Computed values

r2SCAN gives the (10-12) MgCu2 surface (P63/mmc) a work function Φ of 3.8 eV.
r2SCAN predicts that the (211) Cr3Si-type Mo3Pt surface has a work function Φ of 4.4 eV.
r2SCAN predicts that the (112) LaMg6Sn2 surface (P4/mmm) has a work function Φ of 4.0 eV.
PBEsol gives the (110) LiY6Ni2 surface (Immm) (no spin) a work function Φ of 3.0 eV.